Within r²SCAN, PrRh3C (space group #221) is found to have a shortest Rh–C bond length of 2.11 Å and a shortest Pr–Rh bond length of 2.98 Å.
LiFe2F6 (space group #136) was studied in r2SCAN+U, where its shortest Li–F bond length equals 1.95 Å and its shortest Fe–F bond length equals 1.97 Å.
Ca2Rh3PdAs4 (space group #115) was studied in r²SCAN, where its shortest Rh–As bond length equals 2.42 Å, its shortest Pd–As bond length equals 2.53 Å and its shortest Ca–As bond length equals 3.21 Å.
Ti6VAl5 (space group P2/m) was studied in r²SCAN, where its Ti–Ti nearest-neighbor distance equals 2.76 Å, its shortest Ti–V bond length equals 2.78 Å, its Al–Al nearest-neighbor distance equals 2.79 Å and its shortest Ti–Al bond length equals 2.80 Å.
Ta4Nb4Pt (space group #139) was studied in r²SCAN, where its shortest Ta–Nb bond length equals 2.83 Å and its shortest Ta–Pt bond length equals 2.83 Å.
Tl2SiS3 (space group C2/m) was studied in r2SCAN+rVV10, where its shortest Si–S bond length equals 2.09 Å and its shortest Tl–S bond length equals 3.00 Å.
Within r²SCAN, Y2Ir4GaSn3 (space group #115) is found to have a shortest Ir–Sn bond length of 2.55 Å, a shortest Ir–Ga bond length of 2.59 Å and a shortest Y–Sn bond length of 3.30 Å.
Within r²SCAN, EuPdTl2 (space group #63) is found to have a shortest Pd–Tl bond length of 2.88 Å and a shortest Eu–Pd bond length of 3.10 Å.
Within r2SCAN+rVV10, C11H11CdNO5 (space group #2) is found to have a shortest H–C bond length of 1.08 Å, a shortest C–O bond length of 1.25 Å, a shortest N–C bond length of 1.33 Å, a C–C nearest-neighbor distance of 1.39 Å and a shortest Cd–O bond length of 2.29 Å.
Within r²SCAN, NaLaNiH6 (space group #156) is found to have a shortest Ni–H bond length of 1.65 Å, a shortest Na–H bond length of 2.41 Å and a shortest La–H bond length of 2.47 Å.
Within r2SCAN+rVV10, Sr6Sb3P (space group P21/c) is found to have a shortest Sr–P bond length of 2.97 Å and a shortest Sr–Sb bond length of 3.19 Å.
Within r2SCAN+rVV10, TlAgZrTeSeS (space group #11) is found to have a shortest Zr–S bond length of 2.59 Å, a shortest Ag–Se bond length of 2.61 Å, a shortest Ag–Te bond length of 2.83 Å and a shortest Tl–S bond length of 3.24 Å.
BaGa2Te4 (space group #66) was studied in r2SCAN+rVV10, where its shortest Ga–Te bond length equals 2.62 Å and its shortest Ba–Te bond length equals 3.57 Å.
Within r2SCAN+rVV10, Tl3Tm3PaS8 (space group #166) is found to have a shortest Tm–S bond length of 2.70 Å, a shortest Pa–S bond length of 2.73 Å and a shortest Tl–S bond length of 3.22 Å.
Within r²SCAN, Na2BiAtO6 (space group #14) is found to have a shortest Bi–O bond length of 2.11 Å, a shortest At–O bond length of 2.13 Å and a shortest Na–O bond length of 2.34 Å.
KYbBi (space group #129) was studied in r2SCAN+rVV10, where its shortest Yb–Bi bond length equals 3.19 Å and its shortest K–Bi bond length equals 3.58 Å.
Within r²SCAN, La2Mg2Rh4B (space group I4/mmm) is found to have a shortest Rh–B bond length of 2.11 Å, a shortest Mg–B bond length of 2.49 Å and a shortest La–Rh bond length of 3.01 Å.
Within r²SCAN, CaMn4Sb12 (space group #204) is found to have a shortest Mn–Sb bond length of 2.73 Å and a shortest Ca–Sb bond length of 3.57 Å.
Within r²SCAN, TlMnHfS3 (space group #63) is found to have a shortest Mn–S bond length of 2.33 Å, a shortest Hf–S bond length of 2.59 Å and a shortest Tl–S bond length of 3.23 Å.
LiAuO2 (space group #98) was studied in r²SCAN, where its shortest Li–O bond length equals 1.98 Å and its shortest Au–O bond length equals 2.00 Å.
Within r²SCAN, TiNbVAl (space group #216) is found to have a shortest Nb–V bond length of 2.76 Å, a shortest Ti–Al bond length of 2.76 Å and a shortest Ti–Nb bond length of 2.76 Å.
CsInUBr6 (space group #163) was studied in r2SCAN+U, where its shortest U–Br bond length equals 2.80 Å, its shortest In–Br bond length equals 3.27 Å and its shortest Cs–Br bond length equals 3.65 Å.
Li2Dy2ZrS6 (space group #12) was studied in r²SCAN, where its shortest Zr–S bond length equals 2.56 Å, its shortest Li–S bond length equals 2.63 Å and its shortest Dy–S bond length equals 2.70 Å.
YPtAg (space group #2) was studied in r²SCAN, where its Pt–Pt nearest-neighbor distance equals 2.72 Å, its shortest Y–Pt bond length equals 2.79 Å and its Ag–Ag nearest-neighbor distance equals 2.84 Å.